Calculated properties

| compound | case | functional | remark | result |
|---|---|---|---|---|
| H abstraction from the hfac ligand, Rh(hfac)(CO)2* → Rh(CF3C(O)CC(CF3)O)(CO)2* + H*, on C2H5-covered Rh(111) (4.5 nm⁻²) | 1.57 nm² cell, hfac: hexafluoroacetylacetonate | harmonic transition-state theory on r²SCAN+rVV10//rev-vdW-DF2 | the same calculation in rev-vdW-DF2 missed its lab check on clean surfaces' barriers; the barrier may be too high, as the path starts above the reactants' lowest state; the slab's lower magnetic state isn't used; may be too fast, as any rise to the separated fragments isn't counted | log10(k1/s⁻¹), forward step, T = 200 °C -1.4; log10(k1/s⁻¹), forward step, T = 300 °C 0.9; log10(k1/s⁻¹), forward step, T = 400 °C 2.6; log10 γ (reaction probability per gas-phase collision with the surface, no blocking by the layer, 300 °C) 0.0 |
| SiH3–Cl bond-breaking step SiH3Cl* → SiH3* + Cl* on Si-terminated t-WSi2(112) with 4.0 N(CH3)2 nm⁻² preadsorbed | in-plane cell area 1.24 nm² | harmonic transition-state theory on r²SCAN+rVV10//rev-vdW-DF2 | the same calculation in rev-vdW-DF2 missed its lab check on clean surfaces' barriers; the barrier may be too high, as the path starts above the reactants' lowest state | log10(k1/s⁻¹), forward step, T = 200 °C -3.6; log10(k1/s⁻¹), forward step, T = 300 °C -1.0; log10(k1/s⁻¹), forward step, T = 400 °C 0.8; base-10 logarithm of the per-site reverse rate constant in s⁻¹ at 300 °C and unit coverages -7.5; log10 γ (reaction probability per gas-phase collision with the surface, no blocking by the layer, 300 °C) -13.7 |